{"compound": "Ba₂Si₅N₈", "space_group": "Pmn2₁, orthorhombic", "method": "r2SCAN+U, at the ground state's structure", "estimated energy separation from the Ce³⁺ 5d state to the conduction band minimum [eV]": 1.05}
{"compound": "ordered Mg₀.₅Zn₀.₅Te", "space_group": "P4̄m2, tetragonal", "system": "Ag dopant on a Mg site", "method": "r2SCAN+rVV10, against HSE06's band edges", "acceptor ionization energy [eV]": 0.63, "deepest defect level measured from the nearest band edge [eV]": 0.63}
{"compound": "dmitryivanovite (CaAl₂O₄)", "method": "HSE06", "calculated VBM–CBM gap [eV]": 6.31}
{"compound": "YZnPO", "space_group": "R3̄m, rhombohedral", "method": "r²SCAN", "shear modulus G [GPa]": 62, "modulus of elasticity [GPa]": 156}
{"compound": "CuIn₃As₂Se₂", "space_group": "P4̄m2, tetragonal", "system": "Co in an interstitial position", "method": "the study of a defect (r2SCAN+rVV10, against HSE06's band edges)", "formation energy of the defect with the Fermi level at mid-gap, under growth conditions that favour it [eV]": 1.96, "energy to form the interstitial from its elemental reservoir at a mid-gap Fermi level [eV]": 1.49}
{"compound": "Eu₂IrH₄", "space_group": "I4/mmm, tetragonal", "method": "r²SCAN", "elongation of the Wulff shape": 1.04, "flatness of the Wulff construction": 1, "⟨γ⟩_Wulff [J/m^2]": 0.544, "E_form (5 nm NP) [eV atom⁻¹]": -0.610, "Wulff crystal sphericity": 0.85}
{"compound": "Sr₂SiO₄", "space_group": "Pnma, orthorhombic", "method": "HSE06", "E_f [eV atom⁻¹]": -3.10, "lab value": "formation enthalpy = -2270.5 kJ/mol, or -3.3617 eV/atom (298 K)"}
{"compound": "Th6Mn23-type Hf₆Co₂₃", "method": "r2SCAN+rVV10", "elongation of the Wulff shape": 1, "flatness of the Wulff construction": 1, "⟨γ⟩_Wulff [J/m^2]": 2.839, "E_form (5 nm NP) [eV atom⁻¹]": 0.063, "Wulff crystal sphericity": 0.97}
{"compound": "Mg₃Ni₃MnO₈", "space_group": "C2/m, monoclinic", "system": "neutral Ni monovacancy", "method": "r2SCAN+U", "ΔM_tot per vacancy [Bohr magnetons]": 0.00}
{"compound": "BaCu₃O₄", "space_group": "Cmmm, orthorhombic", "method": "r2SCAN+rVV10", "total magnetic moment per atom [μB/atom]": 0.00}
{"compound": "Mg₃V₂O₈", "space_group": "Cmce, orthorhombic", "method": "r2SCAN+rVV10, at 300 K with vibrations", "phonon-corrected volume V at 300 K from the r2SCAN meta-GGA [Å³ per atom]": 11.03}
{"compound": "Ca₁₂V₇MoO₃₂", "space_group": "P1, triclinic", "method": "r²SCAN", "shear modulus G [GPa]": 33, "modulus of elasticity [GPa]": 89}